First-principles data

Task: estimate the transition-state theory on optB88-vdW//r2SCAN+rVV10 result for dicarbonyl(methylcyclopentadienyl)(nitrosyl)molybdenum adsorbed on a full inhibitor layer of acetic acid (bound by AcOH + OH* → C2H3O2* + H2O; 5.4 per nm²), less one molecule per cell, on amorphous Al2O3 surface with an OH density of 7.2 nm⁻² (1.11 nm² cell) (remark: not checked against measurements; one patch of a glass that a learned potential made; the reference layer relaxed to a lower form; the slab has a lower form; with estimated vibrations).
Answer: molecular desorption activation energy from the local Arrhenius slope at 250 °C 1.03 eV, lg(k_des/s⁻¹), molecular desorption, T = 150 °C 5.6, lg(k_des/s⁻¹), molecular desorption, T = 250 °C 8.0 and lg(k_des/s⁻¹), molecular desorption, T = 350 °C 9.5

Task: estimate the ωB97M(2) with measured sublimation enthalpies and rev-vdW-DF2's formation energy of the solid result for the reaction 3 Rh(acac)3(g) + 8 SiH3Cl(g) → Rh3Si4(s) + 9 CH3CCH(g) + 4 SiCl2(g) + 63/8 CH2CO(g) + 9/4 CO2(g) + 12 H2(g) + 45/8 H2O(g) (acac: acetylacetonate) (remark: the same calculation in ωB97M-V missed its lab check).
Answer: reaction enthalpy ΔH at T = 298 K 24.77 eV

Task: estimate the rev-vdW-DF2 result for the formation of surface-bound EtCp and one O adatom from the adsorbed ring species cyclo[C(CH2CH3)(O)CHCHCHCH] on Ni(111).
Answer: carbon-oxygen distance in the activated complex (bond being broken) 1.90 Å, magnitude of the imaginary frequency at the transition state in the rigid-slab approximation 348 1/cm, q_Bader(ads) at the TS -0.89 e and zero-point energy contribution to the forward activation barrier -0.05 eV

Task: estimate the scalar-relativistic ωB97M-V result for an isolated pair of neutral Xe and Ba atoms (lowest electronic state found, classical scattering by the repulsive part of the potential, by centre-of-mass energy) (remark: not checked against measurements).
Answer: diffusion cross section at 100 eV 7.14 Å², diffusion cross section at 300 eV 4.20 Å², diffusion cross section at 1000 eV 2.22 Å² and diffusion cross section at 3000 eV 1.16 Å²

Q: What does ωB97M-V/SMD//B3LYP-D4 give for the Si-N cleavage reaction in silicon nitride wet etching by aqueous OH⁻ (model cluster Si(NH2)3-N(SiH3)2) (3 further explicit waters, etchant at 1 mol/L, associative path) (remark: this method missed its lab check)?
A: The electronic energy of the entrance-channel complex relative to the separated-reactant asymptote is -32.3 kJ/mol, the electronic energy of the first transition state (Si-O bond formation) relative to the separated reactants is -8.0 kJ/mol, the E_elec rel. to isolated reactants (INT, adduct) is -48.9 kJ/mol, the electronic energy ΔE of the second TS (rupture of the Si–N bond) measured from the separated reactants is -22.6 kJ/mol and the product complex (PC) electronic energy relative to infinitely separated reactants is -85.6 kJ/mol.

Task: estimate the PBEsol result for randomly placed interstitial B atoms in Ti (P63/mmc) (3.1 per 100 lattice sites).
Answer: mass density 4.72 g cm⁻³ and volume dilatation referred to a perfect lattice of as many sites (uncertain by no less than 0.5 percentage points) 1.4 %

Q: What does RPBE on rescaled r2SCAN geometries give for one O atom captured by the N monovacancy in tantalum heminitride (P-31m) (the lowest of the inequivalent N sites, O next to 6 Ta, including the vacancy's formation, O taken from H2O with release of H2, removed N referred to the pure element) (remark: not checked against measurements)?
A: The heat of solution without zero-point correction is 2.12 eV and the E_sol incl. r2SCAN ZPE is 1.91 eV.

Q: What does PBEsol give for the band of the Si-O stretch of O bonded to Hf and Si (mixed with the symmetric Hf-O stretch of O bonded to Hf and Si; the higher in wavenumber of 2 such; one mode per cell) at the reacting site after the step Hf-O-H* + SiCl4 → Hf-O-SiCl3* + HCl (earlier: HfCl4 binds at O-H and loses Cl as HCl, then H2O replaces the grafted group's Cl with OH, releasing HCl (three times)) on hydroxylated (101) face of α-cristobalite SiO2 with 4.9 OH nm⁻² present as single silanols (1.6 nm² cell) (remark: such values missed their lab check in r2SCAN+rVV10; the product may have lower forms)?
A: The harmonic vibrational frequency is 1064 1/cm.

Task: estimate the ωB97X-D3(BJ) result for the transition state for the gas-phase addition reaction RuOF4 + NH3 → Ru(NH2)(OH)F4 (singlet path) (remark: spin-contaminated).
Answer: absolute frequency of the imaginary mode 1063 1/cm, sum of Hirshfeld charges on the atoms of the first reactant -0.10 e and magnitude of the net spin population on the first reactant's atoms 0.02

Q: What does HSE06 give for W on In's site next to a vacancy of In in InGaZnO4 (P2/m) (Ga and Zn ordered in rows, charge +2, spin 1, on the In site with 6 O at a mean 2.19 Å and the In site with 6 O at a mean 2.19 Å, about C2 symmetry, nucleus: Ga with 5 O at 1.87 to 2.21 Å, 3.83 Å from the atom with the most spin, mean of 2 alike)?
A: The ⁶⁹Ga quadrupolar coupling constant CQ is 12.0 MHz, the asymmetry parameter η is 0.02 and the N↑ − N↓ in the atom's Voronoi cell is 0.000 electrons.

Task: estimate the PBEsol + Landauer transport result for interstitial C at the asymmetric 104° grain boundary (2 -3 5)/(-1 0 -1) in MnP-type NiSi (site ranked 2 of 147 from the most stable by a learned potential, 0.79 solute atoms per nm²) (remark: the same calculation in r2SCAN missed its lab check on pure metals' clean boundaries; may depend on the cell's size; may not be converged).
Answer: impurity-induced excess boundary resistance (resistance × area) 0.5 fΩ m², ASR (area-specific resistance) 2.35 fΩ m², R̄ (incident from (2 -3 5) grain) 57.2 %, R̄ (incident from (-1 0 -1) grain) 60.5 % and areal Landauer conductance 0.2499 ×10¹⁵ S/m²

Q: What does RPBE//rev-vdW-DF2 give for SiO adsorbed on the Mo(321) surface (remark: the same calculation in rev-vdW-DF2 missed its lab check)?
A: The energy of adsorption (negative = exothermic) is -3.88 eV and the formation energy relative to H2O(g), SiH4(g) and H2(g) is -2.53 eV.

Task: estimate the r2SCAN+rVV10 result for pseudomorphic Ru on Ag(100) (remark: this method missed its lab check on wetting).
Answer: incremental formation energy per atom of layer 1 vs. unstrained bulk metal (negative values indicate wetting) 2.02 eV, ΔEf (ML 2) per atom vs. unstrained bulk metal -0.24 eV, ΔEf (ML 3) per atom vs. unstrained bulk metal 0.84 eV, first-monolayer wetting energy per unit area relative to the bulk metal (negative = wetting) 3.90 J m-2, −E_ads per atom for the first monolayer, relative to free atoms (positive = bound) 4.65 eV and energy of the substrate-capped first monolayer relative to the uncapped overlayer, per film atom -0.55 eV

Q: What does transition-state theory on HSE06-D3(BJ)//r2SCAN+rVV10 give for the reaction O-H* + Hf(NMe2)4 → O-Hf(NMe2)3* + HNMe2 (Hf(NMe2)4 = tetrakis(dimethylamido)hafnium) on amorphous HfO2 surface with an OH density of 6.7 nm⁻² (1.19 nm² cell, gas at 10 Pa) (remark: r2SCAN+rVV10 missed its lab check on sticking probabilities; a lower path may exist; one patch of a glass that a learned potential made; with estimated vibrations)?
A: The log10 of the backward rate constant (s⁻¹) at 250 °C is 2.5 and the log10 of the reactive sticking probability at 250 °C is 0.0.

Q: What does DD-RSH-CAM give for Pd_Al in zinc-blende aluminium arsenide (F-43m)?
A: The ZPL position for electron capture by a center of charge 0 is 1.40 eV, the structural relaxation energy after a defect of charge 0 captures an electron is 0.17 eV, the average phonon energy for electron capture in charge state 0 is 36 meV, the Huang–Rhys factor (lower bound) for electron capture in the 0 charge state is 4.6, the classical electron capture barrier for charge state 0 is 2.26 eV and the emission maximum assuming radiative electron capture by a center of charge 0 is 1.23 eV.

Task: estimate the LAK on r2SCAN geometries result for a Zn atom (bonded to 3 O; 3.93 Å from the defect) at interstitial H (charge +1; as a hydroxyl; nearest metals Zn at 2.4 Å, Ga at 2.5 Å, In at 2.6 Å, In at 2.7 Å and In at 2.7 Å) in amorphous In-Ga-Zn oxide (In:Ga:Zn = 2:1:1) (remark: such values missed their lab check; a learned potential made the glass).
Answer: ⁶⁷Zn NQCC (C_Q) 55.9 MHz

Task: estimate the PBEsol on r2SCAN+rVV10 geometries result for an unsupported (100) nanosheet comprising 6 cationic layers of antipolar Pbca-ZrO2 (indexed on a 10.1 × 5.3 × 5.1 Å cell, with 1 × (O replaced by 2 F) on each face per 27 Å² cell) (remark: not checked against measurements).
Answer: surface energy γ (mean of both faces, relative to the crystal and free HF and H2O at 0 K) 0.34 J m-2, relative energy (references: monoclinic P21/c bulk, free HF and free H2O, 0 K) 135.8 meV per cation, bulk energy difference ΔE, parent phase minus monoclinic (P21/c) phase 41.0 meV per cation, total-energy change per oxygen atom of the bare film replaced by 2 F, with uptake of HF and release of H2O (exothermic if negative) -2.314 eV and magnitude of the vacuum-level step across the film 0.00 eV

Q: What does r2SCAN give for Zn at the coincidence interface of Rh(111) with β-Si3N4(0001) (substituting for Rh 3.3 Å from the interface plane, one solute atom per 1.56 nm², matched at 25:3 surface cells, rotated by 30°, Si3N4 strained by 2% and 2%) (remark: not checked against measurements; an idealized interface, with no sites tried inside the Si3N4)?
A: The segregation energy relative to a substitutional site in bulk Rh (negative = favorable segregation) is -0.29 eV.

Q: What does r2SCAN+rVV10 give for the Pt(111)/wz-Al0.67Sc0.33N(0001)/Pt(111) heterostructure under short-circuit conditions (8 cation planes thick, ordered alloy with zigzag chains of the rarer cation, fcc Pt strained to fit the film, abrupt single-domain model, with Al in place of all the outermost cations at its top interface, polarized toward the top interface) (remark: not checked against measurements)?
A: The top-interface n-type SBH change from its stoichiometric value is -0.30 eV.

Task: estimate the ωB97X-D3(BJ) result for gaseous Mo(C2H4) (name: (ethylene)molybdenum).
Answer: q_Hirshfeld(Mo) 0.34 e, sum of Hirshfeld atomic charges over the ethylene ligand -0.34 e, unpaired spin population on molybdenum from Hirshfeld analysis 3.94 and Hirshfeld spin population on the ethylene ligand 0.06

Q: What does r2SCAN-D4//ωB97X-D3(BJ) give for the gas-phase dissociative electron attachment e⁻ + nBuSH → CH2CH2SH + C2H5⁻ (parent molecule: 1-butanethiol) (remark: not checked against measurements)?
A: The 0 K thermochemical threshold energy is 3.70 eV.

Q: What does B3LYP-D4/C-PCM with no outer waters give for aqueous [VO2(C4H6O6)(H2O)3]⁺ (distorted octahedral, singlet, ligand bound by 1 carboxyl O, protonated at alcohol O ×2 and carboxyl O ×2; ligand, in any protonation state: L-tartrate)?
A: The maximum harmonic vibrational wavenumber is 3812 1/cm.

Q: What does r2SCAN give for an O atom (bonded to 1 In and 2 Ga; 3.66 Å from the defect) at interstitial H (charge -1; as a hydroxyl; nearest metals Ga at 2.4 Å, Ga at 2.5 Å, In at 2.7 Å, In at 2.7 Å and Ga at 2.7 Å) in amorphous In-Ga oxide (In:Ga = 1:1) (remark: such values missed their lab check; a learned potential made the glass; metals trap two of the electrons, and in HSE06 such forms are almost never as stable as charge +1; includes a lasting rearrangement of the glass)?
A: The ¹⁷O quadrupole coupling constant (C_Q) is 4.13 MHz and the electric field gradient asymmetry parameter is 0.15.

Q: What does r2SCAN molecular dynamics give for one impact of a neutral 15 eV He atom on pristine tungsten (100) surface (incident along the normal, on a line that passes 0.70 Å from W at the top and 1.57 Å from W 1.5 Å below the top, slab at 0 K, depths below the host's highest atom, negative above it) (remark: one trajectory, not a mean)?
A: The distance between the projectile and the closest atom at time 16.6 fs is 2.19 Å, the distance between the projectile and the closest atom at time 24.4 fs is 2.22 Å, the distance between the projectile and the closest atom at time 32 fs is 2.34 Å, the distance between the projectile and the closest atom at time 42 fs is 2.97 Å and the distance between the projectile and the closest atom at time 49.4 fs is 3.71 Å.